According to LAK with a full core hole on r²SCAN geometries, an O atom (neighbours Ga at 1.79 Å (which has 4 O), Ga at 1.80 Å (4 O)) in amorphous oxide of Ga and Zn in the atomic ratio 1:1 (defect-free, quenched sample 8, rearranged to a lower-energy structure, broadened by 1 eV, energy axis aligned to the experimental ZnO peak) (remark: not checked against measurements; a learned potential made the glass) has an oxygen K-edge photoabsorption cross section at peak 1 of 6 of 0.70 Mb, an O K-edge XANES peak height (absolute cross section, 2nd of 6 peaks) of 0.78 Mb, a photoabsorption cross-section σ at the 3rd of 6 O K-edge peaks of 0.85 Mb, an O K-edge absorption cross section at the 4th of 6 peaks of 0.74 Mb, an O K-edge absorption cross section at the 5th of 6 peaks of 0.39 Mb and an O K-edge absorption cross section at the 6th of 6 peaks of 0.42 Mb.
At the r²SCAN with half a core hole level, an O atom (of a hydroxyl; neighbours Ga at 1.91 Å (which has 5 O), In at 2.32 Å (6 O); H at 0.973 Å; 0.97 Å from the defect) at interstitial H (charge +1; as a hydroxyl; nearest metals Ga at 2.4 Å, In at 2.7 Å, Ga at 2.8 Å, Ga at 3.0 Å and In at 3.2 Å) in amorphous oxide of In and Ga in the atomic ratio 2:1 (1 eV broadening, energies calibrated against the measured ZnO peak) (remark: not checked against measurements; a learned potential made the glass) shows an oxygen K-edge photoabsorption cross section at peak 1 of 2 of 1.30 Mb and an O K-edge XANES peak height (absolute cross section, 2nd of 2 peaks) of 0.64 Mb.
According to r²SCAN with a full core hole, an O atom (neighbours Zn at 1.98 Å (which has 4 O), In at 2.15 Å (5 O), In at 2.21 Å (6 O), In at 2.22 Å (5 O)) in amorphous oxide of In and Zn in the atomic ratio 2:1 (defect-free, melt-quenched sample 8, broadened by 1 eV, energy scale aligned to the experimental peak of ZnO) (remark: not checked against measurements; a learned potential made the glass) has an oxygen K-edge photoabsorption cross section at peak 1 of 2 of 1.01 Mb and an O K-edge XANES peak height (absolute cross section, 2nd of 2 peaks) of 0.90 Mb.
According to r²SCAN with a full core hole, an O atom (of a hydroxyl; neighbours Ga at 1.87 Å (which has 4 O), In at 2.21 Å (6 O); H at 0.964 Å; 0.96 Å from the defect) at interstitial H (charge +1; as a hydroxyl; nearest metals Ga at 2.4 Å, In at 2.7 Å, Ga at 3.3 Å, Zn at 3.5 Å and Ga at 3.7 Å) in a-InGaZnO$_4$ at a low density of 4.75 g/cm³ (1 eV broadening, energies calibrated against the measured ZnO peak) (remark: not checked against measurements; a learned potential made the glass) has an oxygen K-edge photoabsorption cross section at peak 1 of 2 of 1.76 Mb and an O K-edge XANES peak height (absolute cross section, 2nd of 2 peaks) of 0.80 Mb.